First-principles data

Within r²SCAN, the lanthanum zinc silicide La$_2$Zn$_2$Si (C2/m, no. 12) is found to have a resistivity times mean free path along worst axis of 30.6 ×10⁻¹⁶ Ω m².